First-principles data

Compound	Space group	Case	Method	Remark	Result
SnPt2O6	C2/m	-	r²SCAN+D3(BJ)	-	formation energy -0.97 eV/atom
RbPbAs	P63mc	-	r²SCAN	-	lattice constant a 4.347 Å; lattice constant c 13.06 Å
NaTi2Cl6	P-31m	neutral O interstitial (O_i), 27 atoms per supercell	r²SCAN	-	net spin moment of the cell 7 μB
Sc2S2Se	Immm	P incorporated on the Se sublattice (P_Se), site fraction 1/7	r²SCAN	-	net spin moment of the cell 1 μB
KAuO2	Cmcm	(100) surface, 6.5 Å film	r²SCAN	-	surface energy 0.25 J/m2
Ti6TaIn5	Cmmm	Sn incorporated on the In sublattice (Sn_In) (site 1 of 3), x_Sn = 20%	r²SCAN	-	density of states within about 0.4 eV of the Fermi level 0.864 states/eV per atom
Al2Si2O7	P21/c	neutral vacancy on the Al sublattice (V_Al), 44 atoms per supercell	LDA	-	net spin moment of the cell 3 μB; largest spin moment on one atom 0.738 μB
ScPtSn	-	slab cut parallel to the (10-10) plane, ≈8-Å-thick layer	PBEsol	-	lattice constant a 4.498 Å; lattice constant b 6.670 Å; mean distance to the nearest neighbour 2.693 Å; height between the outermost atoms 6.763 Å
RhPoBr	C2/m	nanosheet, 1L	r²SCAN+D3(BJ)	-	theoretical smallest direct gap 1.341 eV
Mg2Zn3SSe4 (010) surface	Cm	slab thickness = 8.1 Å	HSEsol	-	theoretical band gap 3.28 eV
GaAl6N7	Imm2	C incorporated on the N sublattice (C_N) (site 1 of 4), x_C = 14.3%	r²SCAN	doubtful	net spin moment of the cell 0.250 μB; largest spin moment on one atom 0.079 μB
Mg6SSe5 (010) surface	C2/m	slab thickness = 5.7 Å	HSEsol	-	electron affinity 4.14 eV
L12 FePt3	Pm-3m	Ge incorporated on the Pt sublattice (Ge_Pt), site fraction 1/24	r²SCAN	not the ground state	density of states within about 0.4 eV of the Fermi level 0.766 states/eV per atom; spin polarisation near the Fermi level -42.40 %; net spin moment of the cell 37.49 μB; largest spin moment on one atom 3.604 μB
Sc5ZrP6 (010) surface	C2/m	slab thickness = 16.7 Å	vdW-DF-cx	doubtful: it includes the strain energy of another functional's geometry	surface energy 1.84 J/m2
Mg3ZnAl3	P63/m	-	r²SCAN	-	lattice constant a 7.899 Å; lattice constant c 4.688 Å
Li3Ta3O8N	P1	middle pair	HSE06	-	theoretical widest gap near the Fermi level 4.542 eV; theoretical gap between filled and empty levels 4.542 eV
Sr2PdCuAs2	P-6m2	(11-20) surface, 8.4 Å film	LDA	-	density of states within about 0.2 eV of the Fermi level 0.589 states/eV per atom
SnGe2Si4	P1	As incorporated on the Sn sublattice (As_Sn) (next to 1 Ge, 1 Si and 2 Sn), site fraction 1/4	PBEsol	-	substitution energy -0.08 eV
Ti3TaIn2 (110) surface	P4/mmm	slab thickness = 9.3 Å	PBEsol	-	surface energy 1.85 J/m2
Ta2VO6 (100) surface	P42/mnm	slab thickness = 4.8 Å	HSE06	not the ground state	ionization potential 6.48 eV
Hf4Zr2CN5	C2/m	neutral vacancy on the N sublattice (V_N) (site 3 of 3), 36 atoms per supercell	HSE06	-	density of states within about 0.4 eV of the Fermi level 0.247 states/eV per atom
Sc4TiN5	I4/mmm	-	r²SCAN	-	formation energy -2.14 eV/atom
BaGaTaO5 (010) surface	C2/c	slab thickness = 9.4 Å	SevenNet-l3i5 (machine-learned potential)	-	surface energy 1.82 J/m2
Tl2MnBr2Cl4	I4/mmm	-	PBEsol	-	electron effective mass 0.60 m_e
InGa2AlP4	I-4	Se incorporated on the P sublattice (Se_P), site fraction 1/16	LDA	doubtful: it includes the strain energy of another functional's geometry	substitution energy 0.60 eV
LaY2In	I-4m2	-	vdW-DF-cx	doubtful: it includes the strain energy of another functional's geometry	formation energy -0.27 eV/atom
SrPtO3	Cmcm	-	HSE06	-	theoretical smallest direct gap 2.800 eV
LaAuO	P4/nmm	-	PBEsol	doubtful: the gap is so narrow that the bands may be inverted	hole mass (harmonic mean over directions) 0.526 m_e
Ba2F5	Ibam	Cl incorporated on the F sublattice (Cl_F) (site 2 of 3), x_Cl = 5%	r²SCAN	-	lattice constant a 6.975 Å; lattice constant b 13.89 Å; lattice constant c 5.033 Å; mean distance from the doped site to its 2 nearest neighbours 1.863 Å; change in volume per atom 3.525 %
MgCdSTe (11-20) surface	R3m	slab thickness = 6.5 Å	HISS+SOC	-	theoretical smallest direct gap 2.831 eV
Ti2W5C3N4	P3m1	P incorporated on the N sublattice (P_N) (site 2 of 4), x_P = 8.33%	GAM	-	density of states within about 0.4 eV of the Fermi level 0.367 states/eV per atom
Pd2Au2Al	I4/mmm	-	HSE06	-	density of states within about 0.2 eV of the Fermi level 0.261 states/eV per atom